Calculated properties

With r2SCAN+rVV10, we obtain for high-temperature BaSiO$_3$(001) grown on monoclinic Ca$_3$V$_2$O$_8$(100) a work of separation (WoS) of 0.991 J m-2, a minimum atom–atom distance between film and substrate of 2.19 Å and an interface dipole of -0.387 eV. Calculations on cubic Cs$_2$TeBr$_6$(100) grown on hexagonal ZnO(11$\bar{2}$0) with r2SCAN+rVV10 yield a work of separation (WoS) of 0.299 J m-2, a minimum atom–atom distance between film and substrate of 2.54 Å and an interface dipole of -1.24 eV. With r2SCAN+rVV10, we obtain for InSe(0001) (P6$_3$/mmc) grown on cubic PbS(100), lattice match 2 a work of separation (WoS) of 0.293 J m-2, a minimum atom–atom distance between film and substrate of 3.41 Å and an interface dipole of 0.118 eV. Calculations on P4/nmm CuMnAs(100) on Pmn21 Ag3AsS4(010) with r2SCAN+rVV10 (remark: this method failed a lab check: work of separation) yield a work of separation (WoS) of 1.75 J m-2. With r2SCAN+rVV10, we obtain for tetragonal AlInAs$_2$(001) [zincblende (100)] grown on trigonal MgBe$_2$N$_2$(10$\bar{1}$1) a work of separation (WoS) of 0.587 J m-2, a minimum atom–atom distance between film and substrate of 2.44 Å and an interface dipole of 0.940 eV. With r2SCAN+rVV10, we obtain for rhombohedral LaAlO$_3$(11$\bar{2}$0) grown on cubic BaF$_2$(110) a work of separation (WoS) of 0.907 J m-2, a minimum atom–atom distance between film and substrate of 1.90 Å and an interface dipole of 2.75 eV. Calculations on orthorhombic PtGeSe(010) grown on tetragonal ZnGa$_2$Te$_4$(001), lattice match 3 with r2SCAN+rVV10 yield a work of separation (WoS) of 0.856 J m-2, a minimum atom–atom distance between film and substrate of 2.52 Å and an interface dipole of 0.556 eV. Calculations on Pm-3m HoRh(110) on P-6m2 WC(10-10) with r2SCAN+rVV10 yield a work of separation (WoS) of 3.93 J m-2, a minimum atom–atom distance between film and substrate of 2.02 Å and a work function difference (HoRh minus WC) of -1.77 eV. Calculations on cubic AlP(110) grown on orthorhombic perovskite YScO$_3$(100) with r2SCAN+rVV10 yield a work of separation (WoS) of 1.99 J m-2, a minimum atom–atom distance between film and substrate of 1.79 Å and an interface dipole of 1.56 eV. Calculations on tetragonal CdSiAs$_2$(110) grown on monoclinic La$_2$Si$_2$O$_7$(001) with r2SCAN+rVV10 yield a work of separation (WoS) of 0.775 J m-2, a minimum atom–atom distance between film and substrate of 1.70 Å and an interface dipole of 0.673 eV. With r2SCAN+rVV10, we obtain for α-B$_6$O(01$\bar{1}$2) grown on rhombohedral Ga$_2$O$_3$(01$\bar{1}$2) a work of separation (WoS) of 3.30 J m-2, a minimum atom–atom distance between film and substrate of 1.45 Å and an interface dipole of 2.13 eV. With r2SCAN+rVV10, we obtain for orthorhombic Nb$_2$C(100) grown on body-centered cubic W(100) a work of separation (WoS) of 5.85 J m-2, a minimum atom–atom distance between film and substrate of 2.26 Å and a work function difference (Nb$_2$C minus W) of -0.914 eV. With r2SCAN+rVV10, we obtain for P42/mnm RuO2(100) on P-3m1 PtSe2(0001), fit 2 a work of separation (WoS) of 0.442 J m-2, a minimum atom–atom distance between film and substrate of 2.76 Å and a work function difference (RuO$_2$ minus PtSe$_2$) of 0.832 eV. Calculations on trigonal TiSe$_2$(0001) grown on body-centered tetragonal Pa(110) with r2SCAN+rVV10 yield a work of separation (WoS) of 2.04 J m-2, a minimum atom–atom distance between film and substrate of 2.82 Å and a work function difference (TiSe$_2$ minus Pa) of 1.97 eV. Calculations on β-BaCu$_4$S$_3$(010) grown on matlockite-type NdOCl(001) with r2SCAN+rVV10 yield a work of separation (WoS) of 0.319 J m-2, a minimum atom–atom distance between film and substrate of 3.08 Å and an interface dipole of -0.162 eV. Calculations on half-Heusler NdPdBi(110) grown on cubic InP(110) with r2SCAN+rVV10 yield a work of separation (WoS) of 1.22 J m-2, a minimum atom–atom distance between film and substrate of 2.47 Å and an interface dipole of -0.944 eV. Calculations on P21/m PbTi3O7(001) on P4/nmm SrTiN2(001) with r2SCAN+rVV10 yield a work of separation (WoS) of 1.70 J m-2, a minimum atom–atom distance between film and substrate of 1.82 Å and an interface dipole of 2.60 eV. With r2SCAN+rVV10, we obtain for P4/nmm Ta2Se(001) on Im-3m Ta(100) a work of separation (WoS) of 2.26 J m-2, a minimum atom–atom distance between film and substrate of 2.59 Å and a work function difference (Ta$_2$Se minus Ta) of -0.307 eV. Calculations on face-centered cubic Pt(110) grown on trigonal Si$_3$N$_4$(10$\bar{1}$0) with r2SCAN+rVV10 (remark: this method failed a lab check: work of separation) yield a work of separation (WoS) of 2.84 J m-2. Calculations on trigonal MgAl$_2$C$_2$(10$\bar{1}$1) grown on cubic ZnS(110) with r2SCAN+rVV10 yield a work of separation (WoS) of 0.740 J m-2, a minimum atom–atom distance between film and substrate of 2.08 Å and an interface dipole of -1.30 eV. Calculations on orthorhombic Sr$_2$Nb$_2$O$_7$(010) grown on tetragonal SnO$_2$(100) with r2SCAN+rVV10 yield a work of separation (WoS) of 0.571 J m-2, a minimum atom–atom distance between film and substrate of 2.28 Å and an interface dipole of -1.10 eV. With r2SCAN+rVV10, we obtain for a Sb(0001) coating on Mo$_2$N(001) (anti-anatase type) an interfacial cleavage energy of 1.41 J m-2, a contact angle of 0 deg and an interfacial separation of 2.35 Å. Calculations on bixbyite Ho$_2$O$_3$(110) grown on monoclinic Ga$_2$Se$_3$(010) with r2SCAN+rVV10 yield a work of separation (WoS) of 1.39 J m-2, a minimum atom–atom distance between film and substrate of 1.85 Å and an interface dipole of -2.37 eV. With r2SCAN+rVV10, we obtain for body-centered cubic Na(110) grown on cubic Fe(110) a work of separation (WoS) of 1.53 J m-2, a minimum atom–atom distance between film and substrate of 2.83 Å and a work function difference (Na minus Fe) of -2.16 eV. Calculations on cubic InP(100) grown on cubic TiNiSn(100), lattice match 3 with r2SCAN+rVV10 yield a work of separation (WoS) of 3.06 J m-2, a minimum atom–atom distance between film and substrate of 2.52 Å and an interface dipole of 2.10 eV. With r2SCAN+rVV10, we obtain for orthorhombic SrH$_2$(011) grown on wurtzite-stannite Cu$_2$CdSiSe$_4$(010) a work of separation (WoS) of 0.990 J m-2, a minimum atom–atom distance between film and substrate of 1.56 Å and an interface dipole of -0.681 eV. With r2SCAN+rVV10, we obtain for tetragonal Sn(100) grown on oP$_{10}$-CrB$_4$(100) a work of separation (WoS) of 3.24 J m-2, a minimum atom–atom distance between film and substrate of 2.41 Å and a work function difference (Sn minus CrB$_4$) of 0.288 eV. Calculations on Fm-3m HfO2(111) on Pnma GeS(100) with r2SCAN+rVV10 yield a work of separation (WoS) of 0.373 J m-2, a minimum atom–atom distance between film and substrate of 2.95 Å and an interface dipole of 0.0507 eV. With r2SCAN+rVV10, we obtain for tetragonal Ga$_2$AsP(100) [zincblende (110)] grown on orthorhombic AlGaN$_2$(100) [wurtzite (11-20)] a work of separation (WoS) of 1.43 J m-2, a minimum atom–atom distance between film and substrate of 1.79 Å and an interface dipole of 0.250 eV. With r2SCAN+rVV10, we obtain for CsCl-type VTc(100) grown on orthorhombic AuSn$_4$(010) a work of separation (WoS) of 3.50 J m-2, a minimum atom–atom distance between film and substrate of 2.78 Å and a work function difference (VTc minus AuSn$_4$) of -0.313 eV. Calculations on P63/mmc Zr2InN(0001) on I4/mcm Fe2B(211) with r2SCAN+rVV10 yield a work of separation (WoS) of 4.77 J m-2, a minimum atom–atom distance between film and substrate of 2.33 Å and a work function difference (Zr$_2$InN minus Fe$_2$B) of -0.232 eV. With r2SCAN+rVV10, we obtain for cubic NiMnSb(110) grown on cubic FeCo(110) a work of separation (WoS) of 3.53 J m-2, a minimum atom–atom distance between film and substrate of 2.47 Å and a work function difference (NiMnSb minus FeCo) of -0.475 eV.